[r²SCAN+rVV10 on rev-vdW-DF2 geometries] pristine (111) facet of Ir, ordered monolayer of the sulfonic acid C8H18O3S (R-SO3H → RSO3* + ½ H2, R = octyl), 3.93 molecules per nm², 1 per cell (remark: not checked against measurements; a thicker slab probably binds a little more strongly): grafting energy per molecule from the vapour onto the ungrafted surface (favourable when negative) = -1.76 eV